optPBE-vdW predicts that SnSe (space group Pm-3m) (remark: doubtful) has a Fermi velocity averaged over the Fermi surface of 6.071 10⁵ m/s.